First-principles data

| crystal | symmetry | method | interband ε<sub>2</sub> at 0.5 eV | interband ε<sub>2</sub> at 0.75 eV | interband ε<sub>2</sub> at 1 eV | interband ε<sub>2</sub> at 1.25 eV | interband ε<sub>2</sub> at 1.5 eV | interband ε<sub>2</sub> at 2 eV |
|---|---|---|---|---|---|---|---|---|
| TiAuZn | P-6m2 | r²SCAN | 56 | 32 | 31 | 34 | 29 | 21 |